DFT results

Formula & System & Theory & Remark & Arrhenius activation energy Ea with the adsorbed state as initial state, T = 400 °C [eV] & Decadic logarithm of the rate coefficient in s⁻¹ for reaction out of the adsorbed state at 400 °C & lg(k_rev/s⁻¹), T = 400 °C & Arrhenius activation energy of the gaseous product's desorption step, 400 °C [eV] & log10 of the desorption rate constant of the gaseous product in s⁻¹ at 400 °C & log10 of the reactive sticking coefficient at 400 °C \\
\hline
amorphous SiO2 film surface with an areal OH density of 4.1/nm² & reaction O-H* + MoO2Br2 → O-MoO2Br* + HBr at a full inhibitor layer of acetic acid (bound by AcOH + OH* → C2H3O2* + H2O; 3.4 per nm²), less one molecule per cell,, lateral cell area 1.45 nm², under 10 Pa of gas & transition-state theory on ωB97M-V//r²SCAN+rVV10 & not checked against measurements; one patch of a glass that a learned potential made; the slab has a lower form; with estimated vibrations & 1.02 & 5.6 & 9.0 & 0.24 & 12.9 & -5.5 \\